Computed values

SrH2S2 (P-3m1, trigonal), free-standing 2D crystal, thickness of 4 layers by HSE06+D3 (remark: doubtful) → mean electron effective mass 0.65 m_e
GaSeTe (P1, triclinic) by HSE06 → mean electron effective mass 0.26 m_e